DFT results

* monoclinic MgV$_2$O$_2$F$_6$ in C2: HSE06 max abs(m) in V atomic spheres 0.77 μB, max abs(m) in O atomic spheres 0.12 μB
* monoclinic SrLa$_2$RhO$_6$ in P2$_1$/c: HSE06 max abs(m) in Rh atomic spheres 0.60 μB
* orthorhombic Cd$_2$RhO$_4$ in Pbam: HSE06 max abs(m) in Rh atomic spheres 0.59 μB
* monoclinic Na$_2$PbNiO$_4$ in P2/m: HSE06 max abs(m) in Ni atomic spheres 1.72 μB
* Sr2CoSnO6 in P4/mmm: HSE06 max abs(m) in Co atomic spheres 2.59 μB, max abs(m) in O atomic spheres 0.32 μB
* trigonal FeRhF$_6$ in P$\bar{3}$1c: HSE06 max abs(m) in Fe atomic spheres 4.12 μB
* BiMn7O12 in C2/m: HSE06 max abs(m) in Mn atomic spheres 3.45 μB
* monoclinic Ac$_5$Sn$_2$O$_{12}$ in C2/m: HSE06 max abs(m) in O atomic spheres 0.18 μB
* monoclinic Na$_2$Co(NO$_3$)$_4$ in P2$_1$/c: HSE06 max abs(m) in Co atomic spheres 2.61 μB
* monoclinic Na$_2$RuO$_4$ in P2$_1$/c: HSE06 max abs(m) in Ru atomic spheres 0.87 μB, max abs(m) in O atomic spheres 0.19 μB
* Lu2Mn2O7 in Fd-3m: HSE06 max abs(m) in Mn atomic spheres 2.70 μB
* tetragonal CeSnOS$_2$ in P4/nmm: HSE06 max abs(m) in Ce atomic spheres 0.68 μB
* monoclinic Li$_2$Mn(AsO$_4$)(CO$_3$) in P2$_1$/m: HSE06 max abs(m) in Mn atomic spheres 3.32 μB
* BiMnF5 in C2/c: HSE06 max abs(m) in Mn atomic spheres 4.29 μB
* KNaMoBr6 in P-31c: HSE06 max abs(m) in Mo atomic spheres 1.53 μB
* orthorhombic KMnBr$_3$ in Pnma: HSE06 max abs(m) in Mn atomic spheres 4.52 μB